First-principles data

| Crystal | Case | Method | Remark | Result |
|---|---|---|---|---|
| amorphous MoO3 with 4.1 OH per nm² (a model of molybdenum's native oxide) | reaction Ru(tmm)(CO)3 → Ru(tmm)(CO)2* + CO (Ru(tmm)(CO)3 = tricarbonyl(trimethylenemethane)ruthenium) at a full inhibitor layer of butanethiol (bound by BuSH + OH* → C4H9S* + H2O; 4.1 per nm²), less one molecule per cell,, 1.46 nm² cell | r2SCAN+rVV10 | not checked against measurements; from a constrained structure, not a true saddle; one patch of a glass that a learned potential made | transition-state energy (relative to the separated reactants) 1.38 eV; activation barrier (from the adsorbed state) 2.15 eV; shift of the transition-state energy by the inhibitor (inhibited less uninhibited surface, each at its best site) 0.58 eV |
| amorphous HfO2 with 6.7 F per nm² | reaction [C4H9S]* + MoO2Cl2 → Cl* + [C4H9S]MoO2Cl at a full inhibitor layer of butanethiol (bound by BuSH + F* → C4H9S* + HF; 4.2 per nm²), 1.19 nm² cell | HSE06-D3(BJ)//r2SCAN+rVV10 | not checked against measurements; an unconfirmed saddle; one patch of a glass that a learned potential made; the slab has a lower form | transition-state energy (relative to the separated reactants) -0.94 eV; activation barrier (from the adsorbed state) 0.26 eV |
| (110) face of tungsten with a half monolayer of atomic oxygen adsorbed in threefold hollow positions (2×1 periodicity) | reaction MoO2Cl2 → MoOCl2* + O*, 1.13 nm² cell | RPBE//r2SCAN+rVV10 | r2SCAN+rVV10 missed its lab check on barriers; a higher saddle may lie on the way; a structure isn't fully relaxed; the path was followed in a higher electronic state | transition-state energy (relative to the separated reactants) -0.13 eV |
| clean Cu(111) surface | reaction Ru(chd)(CO)3 → Ru(chd)(CO)2* + CO* (Ru(chd)(CO)3 = tricarbonyl(1,3-cyclohexadiene)ruthenium) at a full inhibitor layer of butanethiol (bound by BuSH → C4H9S* + ½ H2; 6.1 per nm²), 1.48 nm² cell | rev-vdW-DF2//r2SCAN+rVV10 | not checked against measurements; a surface atom is drawn up, over an unknown barrier; from a constrained structure, not a true saddle | transition-state energy (relative to the separated reactants) 4.29 eV; activation barrier (from the adsorbed state) 4.63 eV; shift of the transition-state energy by the inhibitor (inhibited less uninhibited surface, each at its best site) 4.72 eV |
| clean Ru(0001) surface | reaction Ta(NtBu)(NMe2)3 → C10H26N4Ta* + H* (by C-H scission; Ta(NtBu)(NMe2)3 = (tert-butylimido)tris(dimethylamido)tantalum) at a full inhibitor layer of butanethiol (bound by BuSH → C4H9S* + ½ H2; 5.7 per nm²), 1.57 nm² cell | r2SCAN+rVV10 | not checked against measurements; a surface atom is drawn up, over an unknown barrier; from a constrained structure, not a true saddle | transition-state energy (relative to the separated reactants) 4.70 eV; activation barrier (from the adsorbed state) 5.45 eV; shift of the transition-state energy by the inhibitor (inhibited less uninhibited surface, each at its best site) 8.29 eV |
| bare Mo(110) | reaction Ru(cymene)(chd) → Ru(cymene)* + chd* (Ru(cymene)(chd) = (1,3-cyclohexadiene)(p-cymene)ruthenium), 1.12 nm² cell | r2SCAN+rVV10 | this method missed its lab check on barriers; a higher saddle may lie on the way; crowded by its periodic images | transition-state energy (relative to the separated reactants) -3.32 eV |
| bare (100) face of TiN | reaction Ru(EtCp)(NC4H4) → C11H12NRu* + H* (by C-H scission, on the surface's metal atoms; Ru(EtCp)(NC4H4) = (ethylcyclopentadienyl)(pyrrolyl)ruthenium) at a full inhibitor layer of butanethiol (bound by BuSH → C4H9S* + ½ H2; 5.6 per nm²), less one molecule per cell,, 1.78 nm² cell | r2SCAN+rVV10 | not checked against measurements; from a constrained structure, not a true saddle; the reference layer relaxed to a lower form | transition-state energy (relative to the separated reactants) 4.04 eV; activation barrier (from the adsorbed state) 4.60 eV; shift of the transition-state energy by the inhibitor (inhibited less uninhibited surface, each at its best site) 4.57 eV |
| clean Rh(111) surface | reaction [C4H9S]* + MoCl5 → Cl* + [C4H9S]MoCl4 at a full inhibitor layer of butanethiol (bound by BuSH → C4H9S* + ½ H2; 7.0 per nm²), 0.99 nm² cell | rev-vdW-DF2//r2SCAN+rVV10 | not checked against measurements; a surface atom is drawn up, over an unknown barrier; an inhibitor lifts off the surface, over an unknown barrier; from a constrained structure, not a true saddle; its electronic state is in doubt; r2SCAN+rVV10's magnetism here may be an artefact | transition-state energy (relative to the separated reactants) 3.04 eV |